Simulation summary

r2SCAN+rVV10 run on HCl adsorbate on a clean AlN(101̄0) substrate, coverage 1.08 per nm², reacted: split into Cl (on Al) and H (on N), 1 Cl-H bond opened finished: shortest Cl_ads–Al_surf bond distance = 2.14 angstrom, shortest H_ads–N_surf bond distance = 1.02 angstrom